First-principles data

Calculations on CeCo2B2N (I4/mmm) with r²SCAN yield a mass per unit volume of 7.68 g cm⁻³, a formation energy with respect to competing phases of 55 meV/atom, a cohesive energy E_c of 5.84 eV per atom and a DOS at the Fermi level of 0.49 per eV per atom. Calculations on Sr2ScVO6 (C2/m) with r²SCAN yield a mass per unit volume of 5.00 g cm⁻³, a formation energy with respect to competing phases of 63 meV/atom and a cohesive energy E_c of 6.18 eV per atom. With r²SCAN+rVV10, we obtain for ZnSb (P4/nmm) a mass per unit volume of 6.76 g cm⁻³, a formation energy with respect to competing phases of 146 meV/atom, a cohesive energy E_c of 2.15 eV per atom and a DOS at the Fermi level of 0.39 per eV per atom. As measured, ZnSb (Pbca) has a density of 6.383 g/cm³. With r²SCAN+rVV10, we obtain for B7Se2 (C2) a mass per unit volume of 3.93 g cm⁻³ and a cohesive energy E_c of 5.61 eV per atom. With GGA-PBE, we obtain for Li3FeN2 (Ibam) a mass per unit volume of 3.18 g cm⁻³, a formation energy with respect to competing phases of -55 meV/atom and a cohesive energy E_c of 3.83 eV per atom. With r²SCAN, we obtain for Tl2Hg3S4 (C2/c) a mass per unit volume of 7.82 g cm⁻³, a formation energy with respect to competing phases of -8 meV/atom and a cohesive energy E_c of 2.24 eV per atom. Calculations on NaOsO3 (R-3) with r²SCAN+rVV10 yield a mass per unit volume of 7.05 g cm⁻³ and a cohesive energy E_c of 5.08 eV per atom. With r²SCAN+D4, we obtain for YGaI (P-3m1) a mass per unit volume of 5.46 g cm⁻³, a formation energy with respect to competing phases of -65 meV/atom and a DOS at the Fermi level of 0.20 per eV per atom. With r²SCAN, we obtain for LiSiON (Pmn21) a mass per unit volume of 2.79 g cm⁻³, a formation energy with respect to competing phases of 39 meV/atom and a cohesive energy E_c of 5.47 eV per atom. With GGA-PBE, we obtain for gamma-lithium beryllium silicate a mass per unit volume of 2.57 g cm⁻³, a formation energy with respect to competing phases of 5 meV/atom and a cohesive energy E_c of 5.61 eV per atom. Experimentally, Li2BeSiO4 (liberite, Pc) has a density of 2.69 g/cm³ (measured specific gravity). Calculations on CuNBr (Cmce) with r²SCAN+rVV10 yield a mass per unit volume of 4.32 g cm⁻³ and a cohesive energy E_c of 3.70 eV per atom. With r²SCAN, we obtain for zincblende beryllium monoxide a mass per unit volume of 3.04 g cm⁻³ and a cohesive energy E_c of 6.29 eV per atom. In the lab, BeO (alpha, hexagonal, P63mc) shows a density of 3 g/cm³. In the lab, BeO (hexagonal, P63mc) shows a cohesive energy of 6.0403 eV per atom (0 K). Calculations on Nb4Co8Al3Si (P4/mmm) with r²SCAN yield a mass per unit volume of 7.63 g cm⁻³, a formation energy with respect to competing phases of 19 meV/atom, a cohesive energy E_c of 5.39 eV per atom and a DOS at the Fermi level of 0.13 per eV per atom. With r²SCAN+U, we obtain for MnCrVO4 (Imma) a mass per unit volume of 4.81 g cm⁻³ and a formation energy with respect to competing phases of 5 meV/atom. Calculations on LaBeBO4 (P63) with r²SCAN yield a mass per unit volume of 5.11 g cm⁻³, a formation energy with respect to competing phases of 72 meV/atom and a cohesive energy E_c of 6.78 eV per atom. Calculations on La2Ni2O5 (C2/c) with r²SCAN yield a mass per unit volume of 6.96 g cm⁻³, a formation energy with respect to competing phases of 31 meV/atom and a cohesive energy E_c of 6.01 eV per atom.